rev-vdW-DF2 run on pair of identically oriented GaS monolayers undergoing interlayer slip from AbbA BccB to AbbA CaaC stacking, under a vertical pressure of 2 GPa, sites lettered from the bottom, anions in capitals (remark: the same calculation in r2SCAN+rVV10 missed its lab check) finished: Frenkel–Kontorova width of a shear-type domain wall = 2.95 nm
r2SCAN+rVV10 run on a bilayer of MoSSe (S-Mo-Se from the bottom) on MoSSe (Se-Mo-S from the bottom) sliding from AbA BcB to AbA CaC stacking, under a vertical pressure of 1 GPa, sites lettered from the bottom, anions in capitals (remark: this method missed its lab check) finished: Frenkel–Kontorova width of a shear-type domain wall = 3.38 nm
rev-vdW-DF2 run on an antiparallel bilayer of Bi2SeTe2 sliding from AbCaB CbAcB to AbCaB AcBaC stacking, sites lettered from the bottom, anions in capitals (remark: the same calculation in r2SCAN+rVV10 missed its lab check; sensitive to the choice of valence shells) finished: Frenkel–Kontorova width of a shear-type domain wall = 3.36 nm
r2SCAN+rVV10 run on parallel bilayer of WSi2N4 sliding from AbBcBbA BcCaCcB to AbBcBbA CaAbAaC stacking, under a vertical pressure of 8 GPa, sites lettered from the bottom, anions in capitals (remark: this method missed its lab check) finished: Frenkel–Kontorova width of a shear-type domain wall = 4.20 nm